ZnSnSCl2 [Cmcm] by r2SCAN+rVV10 → a-axis lattice constant 3.802 Å, lattice constant b 12.88 Å, cell parameter along the c axis 9.121 Å, density 4.268 g cm⁻³, average nearest-neighbor distance 2.512 Å, shortest center-to-vertex distance in the Sn coordination polyhedron 2.630 Å
Rb2PdSSe [Imm2] by HSE → a-axis lattice constant 3.721 Å, lattice constant b 10.07 Å, cell parameter along the c axis 7.535 Å, density 4.568 g cm⁻³, average nearest-neighbor distance 2.815 Å